formula & system & functional & remark & result \\
\hline
In$_{2}$O$_{3}$ with an amorphous structure & In atom (bonded to 5 O at 2.08 to 2.16 Å), defect-free, melt-quenched sample 7 & HSE06 on r2SCAN geometries & such values missed their lab check, which had only other elements; a learned potential made the glass & nuclear quadrupole interaction constant C_Q(¹¹⁵In) 179 MHz \\
amorphous In-Ga-Zn oxide (In:Ga:Zn = 1:3:2) & In atom (bonded to 6 O; 3.80 Å from the defect) at an O vacancy (charge +2; the missing O was bonded to 1 In, 2 Ga and 1 Zn; nearest metals In at 2.0 Å, Ga at 2.3 Å, Zn at 2.4 Å, Ga at 2.4 Å and In at 2.7 Å) & r2SCAN meta-GGA & such values missed their lab check, which had only other elements; a learned potential made the glass; includes a lasting rearrangement of the glass & nuclear quadrupole interaction constant C_Q(¹¹⁵In) 162 MHz; electric field gradient asymmetry parameter 0.46 \\
amorphous oxide with a metal composition of In:Ga:Zn = 3:2:1 & In atom (bonded to 6 O; 3.84 Å from the defect) at an O vacancy holding one H (charge +1; as H on metal; the missing O was bonded to 1 In and 2 Ga; nearest metals Ga at 1.7 Å, Ga at 2.1 Å, In at 2.5 Å, Ga at 3.0 Å and Zn at 3.6 Å) & LAK on r2SCAN geometries & such values missed their lab check, which had only other elements; a learned potential made the glass & nuclear quadrupole interaction constant C_Q(¹¹⁵In) 123 MHz \\
amorphous oxide with a metal composition of In:Ga:Zn = 10:1:1 & In atom (bonded to 6 O; 2.90 Å from the defect) at interstitial H (charge +1; as a hydroxyl; nearest metals Ga at 2.4 Å, In at 2.6 Å, In at 2.8 Å, In at 2.9 Å and Zn at 3.2 Å) & HSE06 on r2SCAN geometries & such values missed their lab check, which had only other elements; a learned potential made the glass; includes a lasting rearrangement of the glass & nuclear quadrupole interaction constant C_Q(¹¹⁵In) 201 MHz \\
amorphous In-Ga-Zn oxide (In:Ga:Zn = 3:1:1) & In atom (bonded to 5 O at 2.06 to 2.32 Å), defect-free, quenched sample 8 & HSE06 on r2SCAN geometries & such values missed their lab check, which had only other elements; a learned potential made the glass; the sign means little, as η is near 1 & nuclear quadrupole interaction constant C_Q(¹¹⁵In) 120 MHz \\
amorphous In-Ga oxide (In:Ga = 2:1) & In atom (bonded to 5 O; 3.31 Å from the defect) at an O vacancy (charge 0; the missing O was bonded to 2 In and 1 Ga; nearest metals In at 1.6 Å, Ga at 1.7 Å, In at 2.6 Å, In at 3.3 Å and In at 3.6 Å) & r2SCAN meta-GGA & such values missed their lab check, which had only other elements; a learned potential made the glass & nuclear quadrupole interaction constant C_Q(¹¹⁵In) 146 MHz; electric field gradient asymmetry parameter 0.85 \\
amorphous indium-gallium oxide (1:2 In:Ga) & In atom (bonded to 5 O; 3.87 Å from the defect) at an O vacancy holding one H (charge -1; as H on metal; the missing O was bonded to 3 Ga; nearest metals Ga at 1.6 Å, In at 2.2 Å, Ga at 2.3 Å, Ga at 2.9 Å and Ga at 3.4 Å) & r2SCAN meta-GGA & such values missed their lab check, which had only other elements; a learned potential made the glass; metals trap two of the electrons, and in HSE06 such forms are almost never as stable as charge +1; the sign means little, as η is near 1 & nuclear quadrupole interaction constant C_Q(¹¹⁵In) 311 MHz; electric field gradient asymmetry parameter 0.93 \\
amorphous oxide with a metal composition of In:Ga:Zn = 1:3:6 & In atom (bonded to 5 O; 3.52 Å from the defect) at an O vacancy (charge 0; the missing O was bonded to 3 In and 1 Zn; nearest metals In at 2.0 Å, Zn at 2.4 Å, In at 2.5 Å, In at 2.5 Å and In at 3.0 Å) & LAK on r2SCAN geometries & such values missed their lab check, which had only other elements; a learned potential made the glass; it may ionize in a larger cell & nuclear quadrupole interaction constant C_Q(¹¹⁵In) -120 MHz \\
amorphous oxide with a metal composition of In:Ga:Zn = 2:1:3 & In atom (bonded to 6 O at 2.08 to 2.48 Å), defect-free, melt-quenched sample 6 & r2SCAN meta-GGA & such values missed their lab check, which had only other elements; a learned potential made the glass & nuclear quadrupole interaction constant C_Q(¹¹⁵In) -206 MHz; electric field gradient asymmetry parameter 0.82 \\
amorphous indium-zinc oxide (2:1 In:Zn) & In atom (bonded to 5 O; to 6 O without the defect; 2.35 Å from the defect) at an O vacancy (charge +2; the missing O was bonded to 4 In; nearest metals In at 2.3 Å, In at 2.4 Å, In at 2.5 Å, In at 2.8 Å and Zn at 3.4 Å) & HSE06 on r2SCAN geometries & such values missed their lab check, which had only other elements; a learned potential made the glass & nuclear quadrupole interaction constant C_Q(¹¹⁵In) -218 MHz \\
amorphous In-Ga-Zn oxide (In:Ga:Zn = 2:1:2) & In atom (bonded to 6 O at 2.10 to 2.56 Å), defect-free, quenched sample 6 & HSE06 on r2SCAN geometries & such values missed their lab check, which had only other elements; a learned potential made the glass & nuclear quadrupole interaction constant C_Q(¹¹⁵In) 236 MHz \\
amorphous oxide with a metal composition of In:Ga:Zn = 5:1:3 & In atom (bonded to 5 O; 3.19 Å from the defect) at an O vacancy holding one H (charge -1; as H on metal; the missing O was bonded to 3 In and 1 Zn; nearest metals In at 2.0 Å, In at 2.0 Å, Zn at 2.3 Å, In at 2.5 Å and In at 3.7 Å) & r2SCAN meta-GGA & such values missed their lab check, which had only other elements; a learned potential made the glass; it may ionize in a larger cell; metals trap two of the electrons, and in HSE06 such forms are almost never as stable as charge +1 & nuclear quadrupole interaction constant C_Q(¹¹⁵In) 246 MHz; electric field gradient asymmetry parameter 0.68 \\
amorphous indium-zinc oxide (1:1 In:Zn) & In atom (bonded to 6 O; 2.66 Å from the defect) at interstitial H (charge +1; as a hydroxyl; nearest metals In at 2.6 Å, Zn at 2.6 Å, In at 2.6 Å, In at 2.7 Å and In at 3.2 Å) & r2SCAN meta-GGA & such values missed their lab check, which had only other elements; a learned potential made the glass & nuclear quadrupole interaction constant C_Q(¹¹⁵In) -157 MHz; electric field gradient asymmetry parameter 0.40 \\
amorphous indium-gallium oxide (1:5 In:Ga) & In atom (bonded to 5 O; 3.68 Å from the defect) at an O vacancy holding one H (charge -1; as H on metal; the missing O was bonded to 3 Ga; nearest metals Ga at 1.8 Å, Ga at 1.8 Å, Ga at 2.0 Å, Ga at 3.3 Å and Ga at 3.6 Å) & HSE06 on r2SCAN geometries & such values missed their lab check, which had only other elements; a learned potential made the glass; metals trap two of the electrons, and in HSE06 such forms are almost never as stable as charge +1 & nuclear quadrupole interaction constant C_Q(¹¹⁵In) -290 MHz \\
amorphous In-Ga oxide (In:Ga = 1:1) & In atom (bonded to 5 O; 3.78 Å from the defect) at interstitial H (charge -1; as H on metal; nearest metals In at 1.8 Å, In at 2.0 Å, Ga at 3.1 Å, Ga at 3.5 Å and Ga at 3.7 Å) & LAK on r2SCAN geometries & such values missed their lab check, which had only other elements; a learned potential made the glass; usually not the lowest form at this charge & nuclear quadrupole interaction constant C_Q(¹¹⁵In) -132 MHz \\
amorphous oxide with a metal composition of In:Ga:Zn = 3:1:2 & In atom (with a share of the trapped electrons; neighbours O at 2.12, 2.14, 2.30 and 2.37 Å; nearest metal In at 2.87 Å; 1.69 Å from the defect) at an O vacancy with one H 4.0 Å away (charge -1; as H on metal; the missing O was bonded to 2 In and 2 Zn; the metals nearest to the vacant site are In at 1.3 Å, In at 1.7 Å, In at 2.8 Å, Zn at 3.8 Å and Ga at 3.8 Å) & r2SCAN meta-GGA & such values missed their lab check, which had only other elements; a learned potential made the glass; metals trap two of the electrons, and in HSE06 such forms are almost never as stable as charge +1 & nuclear quadrupole interaction constant C_Q(¹¹⁵In) 373 MHz; electric field gradient asymmetry parameter 0.47 \\
amorphous indium-gallium oxide (3:1 In:Ga) & In atom (bonded to 6 O; 3.76 Å from the defect) at an O vacancy (charge 0; the missing O was bonded to 2 In and 1 Ga; nearest metals In at 1.6 Å, Ga at 1.6 Å, In at 2.3 Å, In at 3.2 Å and Ga at 3.5 Å) & LAK on r2SCAN geometries & such values missed their lab check, which had only other elements; a learned potential made the glass & nuclear quadrupole interaction constant C_Q(¹¹⁵In) -138 MHz \\
amorphous oxide with a metal composition of In:Ga:Zn = 4:2:3 & In atom (with a share of the trapped electrons; neighbours O at 2.10, 2.13, 2.16 and 2.24 Å; nearest metal In at 2.83 Å; 2.65 Å from the defect) at interstitial H (charge -1; as a hydroxyl; nearest metals Zn at 2.4 Å, In at 2.7 Å, In at 2.8 Å, In at 2.8 Å and Ga at 3.4 Å) & HSE06 on r2SCAN geometries & such values missed their lab check, which had only other elements; a learned potential made the glass; it may ionize in a larger cell; metals trap two of the electrons, and in HSE06 such forms are almost never as stable as charge +1; includes a lasting rearrangement of the glass & nuclear quadrupole interaction constant C_Q(¹¹⁵In) 383 MHz; electric field gradient asymmetry parameter 0.07 \\
a-InGaZnO$_{4}$ (cooling rate 3 K/ps) & In atom (bonded to 6 O; 3.71 Å from the defect) at interstitial H (charge +1; as a hydroxyl; nearest metals Ga at 2.5 Å, In at 2.7 Å, Ga at 2.9 Å, In at 3.1 Å and Zn at 3.1 Å) & r2SCAN meta-GGA & such values missed their lab check, which had only other elements; a learned potential made the glass & nuclear quadrupole interaction constant C_Q(¹¹⁵In) -178 MHz; electric field gradient asymmetry parameter 0.76 \\
amorphous In-Zn oxide (In:Zn = 1:3) & In atom (bonded to 6 O; 3.59 Å from the defect) at interstitial H (charge -1; as H on metal; nearest metals Zn at 1.6 Å, In at 1.9 Å, Zn at 2.4 Å, Zn at 3.1 Å and Zn at 3.4 Å) & LAK on r2SCAN geometries & such values missed their lab check, which had only other elements; a learned potential made the glass; usually not the lowest form at this charge & nuclear quadrupole interaction constant C_Q(¹¹⁵In) 77 MHz \\
amorphous In-Ga-Zn oxide (In:Ga:Zn = 4:1:1) & In atom (neighbours O at 2.09, 2.10, 2.20 and 2.25 Å; H at 1.75 Å; nearest metal In at 3.18 Å; 1.75 Å from the defect) at an O vacancy holding one H (charge -1; as H on metal; the missing O was bonded to 4 In; nearest metals In at 1.6 Å, In at 2.0 Å, In at 2.3 Å, In at 2.7 Å and In at 3.8 Å) & r2SCAN meta-GGA & such values missed their lab check, which had only other elements; a learned potential made the glass; it may ionize in a larger cell; metals trap two of the electrons, and in HSE06 such forms are almost never as stable as charge +1 & nuclear quadrupole interaction constant C_Q(¹¹⁵In) -342 MHz; electric field gradient asymmetry parameter 0.67 \\
amorphous oxide with a metal composition of In:Ga:Zn = 5:1:6 & In atom (bonded to 5 O; 3.73 Å from the defect) at an O vacancy holding one H (charge +1; as H on metal; the missing O was bonded to 2 In and 2 Zn; nearest metals Zn at 1.7 Å, In at 2.0 Å, In at 2.6 Å, Zn at 2.8 Å and Zn at 3.0 Å) & r2SCAN meta-GGA & such values missed their lab check, which had only other elements; a learned potential made the glass & nuclear quadrupole interaction constant C_Q(¹¹⁵In) 85 MHz; electric field gradient asymmetry parameter 0.44 \\
amorphous oxide with a metal composition of In:Ga:Zn = 2:1:1 & In atom (bonded to 6 O; 2.42 Å from the defect) at interstitial H (charge -1; as a hydroxyl; nearest metals In at 2.4 Å, Ga at 2.5 Å, In at 2.8 Å, In at 2.8 Å and In at 3.2 Å) & LAK on r2SCAN geometries & such values missed their lab check, which had only other elements; a learned potential made the glass; it may ionize in a larger cell; metals trap two of the electrons, and in HSE06 such forms are almost never as stable as charge +1; includes a lasting rearrangement of the glass & nuclear quadrupole interaction constant C_Q(¹¹⁵In) 172 MHz \\
amorphous In-Zn oxide (In:Zn = 1:2) & In atom (bonded to 5 O at 2.07 to 2.19 Å), defect-free, quenched sample 3 & r2SCAN meta-GGA & such values missed their lab check, which had only other elements; a learned potential made the glass & nuclear quadrupole interaction constant C_Q(¹¹⁵In) 285 MHz; electric field gradient asymmetry parameter 0.30 \\
amorphous indium-zinc oxide (5:1 In:Zn) & In atom (bonded to 6 O at 2.13 to 2.43 Å), defect-free, melt-quenched sample 7 & HSE06 on r2SCAN geometries & such values missed their lab check, which had only other elements; a learned potential made the glass & nuclear quadrupole interaction constant C_Q(¹¹⁵In) 187 MHz \\
amorphous oxide with a metal composition of In:Ga:Zn = 2:3:1 & In atom (bonded to 5 O; 2.28 Å from the defect) at an O vacancy (charge 0; the missing O was bonded to 2 In, 1 Ga and 1 Zn; nearest metals Zn at 1.4 Å, In at 1.8 Å, In at 2.3 Å, Ga at 2.7 Å and Ga at 3.8 Å) & HSE06 on r2SCAN geometries & such values missed their lab check, which had only other elements; a learned potential made the glass & nuclear quadrupole interaction constant C_Q(¹¹⁵In) 218 MHz \\